DFT results

HSE06 (relaxed in HSE06) predicts that substitutional N at the O site in amorphous InGaZnO4 (on O site, pre-defect bond distances to Ga/Zn/In = 1.81/2.00/2.10 Å) (remark: a learned potential made the glass; not checked against measurements, and a related check on crystals missed; one site in one model) has a donor ionization energy (+/0) of 0.73 eV, a (0/−) acceptor level below the conduction band of 0.80 eV, a (+/−) transition level above the valence band of 1.66 eV, a (+/0) donor level above the valence band of 1.69 eV and an acceptor ionization energy (0/−) of 1.62 eV.